Task: estimate the DFT-r2SCAN result for the (211) surface plane of Heusler Pd2TiIn.
Answer: surface energy 1.59 J/m²